Computed values

At the PET-MAD-S 1.6 (machine-learned potential) level, Cd5HgSSe5 [R3] shows a lowest optical phonon at the zone centre (negative if imaginary) of 28.02 cm⁻¹.
At the r2SCAN level, AuCa [Cmcm] shows a density of states within about 0.2 eV of the Fermi level of 0.504 states/eV per atom, a Drude plasma energy (mean over directions) of 4.082 eV and a resistivity times mean free path, ρλ (mean over directions) of 18.69 10⁻¹⁶ Ω m².
At the r2SCAN level, triclinic SrCuAgSnSSe$_{3}$ [P1, triclinic] (remark: without LO-TO splitting) shows a highest zone-center phonon frequency of 338 cm⁻¹.
According to DD-PBE0, zinc-blende beryllium telluride (+1% biaxial strain in the (111) plane) has a calculated band gap of 2.71 eV. Experimentally, unstrained BeTe (F-43m) has a band gap of 2.8 eV (indirect).
At the rev-vdW-DF2 level, orthorhombic PdPtGe$_{2}$ [Pmn2$_{1}$, orthorhombic] shows a calculated band gap of 0.00 eV.
According to LDA, tetragonal HfAu$_{2}$ [I4/mmm, tetragonal] has a formation energy of -0.65 eV per atom.
At the r2SCAN level, AgCuAl2O4 [P-6m2] (-3.6% biaxial strain in the (0001) plane) shows a lowest optical phonon at the zone centre (negative if imaginary) of 63.24 cm⁻¹, a mean electronic relative permittivity of 5.512, a long-wavelength refractive index (mean over directions) of 2.348 and a birefringence (extraordinary less ordinary index) of -0.229.
According to HSE06, Mg5Ag3 [Cmmm] has a formation energy of -0.16 eV per atom.
At the HSE12 level, rhombohedral PdAl [R$\bar{3}$m, rhombohedral] shows a density of states within about 0.4 eV of the Fermi level of 0.243 states/eV per atom.
According to HSE06, tetragonal Hf$_{2}$NbSi [P4/mmm, tetragonal] has a lowest optical phonon at the zone centre (negative if imaginary) of 94.59 cm⁻¹.
According to r2SCAN+rVV10, tetragonal CdIn$_{2}$SiAs$_{4}$ [I$\bar{4}$2m, tetragonal] has a volume of 25.9 Å³ per atom.
According to r2SCAN, RbNa2OCl [P4/mbm] has a median energy of the optical transitions of 8.655 eV.